[HSE] RbBaBr3 (space group Pmmn), Sr substituting for Rb, 1 in 6: unit cell dimension a = 4.970 Å, unit-cell parameter b = 8.006 Å, unit cell dimension c = 10.10 Å, average of the 2 shortest interatomic distances from the doping site = 3.047 Å, relative change in mean atomic volume = -2.687 %
[r²SCAN] Ta5CN4 (space group P-6m2): unit cell dimension a = 2.957 Å, unit cell dimension c = 14.39 Å
[r²SCAN] Ti2NiP (space group P21/m): unit cell dimension a = 4.893 Å, unit-cell parameter b = 3.462 Å, unit cell dimension c = 6.972 Å, ρ = 5.541 g/cm^3, average distance from each atom to its closest neighbor = 2.378 Å, interaxial angle β in the conventional cell = 109.8 degrees
[r2SCAN+rVV10] Pt4S3Se4Te (space group Cm): unit cell dimension a = 22.23 Å, unit-cell parameter b = 3.694 Å, unit cell dimension c = 6.393 Å
[r²SCAN] BaPbOsO6 (space group P312): unit cell dimension a = 5.687 Å, unit cell dimension c = 5.452 Å
[r²SCAN] CaGeTe2 (space group Pm): unit cell dimension a = 4.530 Å, unit-cell parameter b = 4.347 Å, unit cell dimension c = 6.352 Å
[r²SCAN] Cs2TeOF4 (space group Cmcm), Bi-for-Te substitution, 1 in 4: unit cell dimension a = 6.737 Å, unit-cell parameter b = 14.48 Å, unit cell dimension c = 7.221 Å, average distance from the impurity site to its closest neighbour = 2.135 Å, relative change in mean atomic volume = 0.575 %
[r²SCAN] HfZr3NbN5 (space group R3m): unit cell dimension a = 3.211 Å, unit cell dimension c = 39.26 Å